{"compound": "monoclinic ordered Ta0.6Nb0.4C", "space_group": "Cm", "method": "MACE-MPA-0 (machine-learned potential)", "bulk modulus [GPa]": 312}
{"compound": "hexagonal ordered Cr2Ga0.5Al0.5C", "space_group": "P-6m2", "method": "DFT-PBE", "density of states within about 0.2 eV of the Fermi level [states/eV per atom]": 0.793}
{"compound": "rhombohedral Ta5CN4", "space_group": "R-3m", "method": "LAK", "density of states within about 0.2 eV of the Fermi level [states/eV per atom]": 0.350}
{"compound": "Mg2ZnO3", "space_group": "P-3m1", "system": "-0.5% biaxial strain in the (11-20) plane", "method": "PBEsol+D3", "mean electron mass [electron masses]": 0.31}
{"compound": "monoclinic AgInCuSn", "space_group": "Pm", "method": "PET-OMAD-S (machine-learned potential)", "shear modulus (Hill average) [GPa]": 12.68, "Young's modulus (Hill average) [GPa]": 35.82, "Poisson's ratio (Hill average)": 0.412, "longitudinal speed of sound in a polycrystal [km/s]": 3.133, "transverse speed of sound in a polycrystal [km/s]": 1.212, "elastic Debye temperature [K]": 152.1}
{"compound": "rhombohedral Sc3AlO6", "space_group": "R3", "method": "AM05", "theoretical band gap [eV]": 4.40}
{"compound": "ScBiO3", "space_group": "Cc", "system": "-3.6% biaxial strain in the (100) plane", "method": "PET-MAD-S 1.6 (machine-learned potential)", "remark": "doubtful", "energy relative to the unstrained cell [meV/atom]": 22.15, "mean in-plane stress, positive in tension [GPa]": -7.556}
{"compound": "tetragonal ordered Hg0.25Zn0.75S", "space_group": "P-4m2", "system": "ε_biax = +2.4% in the (001) plane", "method": "DFT-r2SCAN", "energy relative to the unstrained cell [meV/atom]": 5.577, "mean in-plane stress, positive in tension [GPa]": 1.732}
{"compound": "WMoS4", "space_group": "R3m", "system": "+2% biaxial strain in the (0001) plane", "method": "PBE+D3(BJ)", "lattice constant a [Å]": 3.217, "lattice constant c [Å]": 35.71, "density [g/cm³]": 6.351, "mean distance to the nearest neighbour [Å]": 2.417, "shortest distance from S to its first shell of neighbours [Å]": 2.413, "longest distance from S to its first shell of neighbours [Å]": 2.421}
{"compound": "rhombohedral Li2GeWO6", "space_group": "R-3", "method": "HSE06@PBE", "theoretical band gap [eV]": 4.27}
{"compound": "rhombohedral ordered Na0.5Li0.5BiO3", "space_group": "R32", "method": "DFT-PBEsol", "theoretical band gap [eV]": 0.55}
{"compound": "trigonal ordered Cd0.5Hg0.5Te", "space_group": "P3m1", "method": "DFT (LDA)", "lowest optical phonon at the zone centre (negative if imaginary) [cm⁻¹]": 22.12}